DFT results

HSE predicts that La3NiBSe7 (P6_3) has a calculated least direct gap of 2.23 eV.

r2SCAN+U gives LiCuMgCrO4 (P2/m) a gain of a spin spiral over the lowest collinear order of 0.0 meV per magnetic atom, a twist of the spin spiral of 0 ° per nm, an angle from collinear of the spiral's nearest spins that turn of 0.00 ° and a share of a twist's cost that competing couplings take away of 60 %.

r2SCAN+U predicts that BaMnTaO5 (P-1) has a density of 6.96 g/cm³ and an energy above competing phases of 37 meV/atom.

r²SCAN predicts that ScCo2Pt (P4mm) (remark: the magnetic order is undecided) has a magnetic moment of 0.91 μB per atom.

r²SCAN predicts that L21 Ni2NbSn has a calculated band gap of 0.00 eV. Experiment gives Ni2NbSn (Fm-3m) a band gap of 0 eV (Heusler, a metal, no gap).

r²SCAN gives Sr7Tc9O27 (P-31m) a largest atomic moment of 1.26 μB, a magnetisation of 0.00 T and a size of the spin polarisation at Fermi level of 0.00 %.

r²SCAN predicts that the (01-12) surface of ScW2Re2C4 (P-3m1) has a work function of 4.29 eV.

r2SCAN+rVV10 predicts that the (100) surface of HgZnS2 (I-42d) has a surface energy of 0.60 J/m².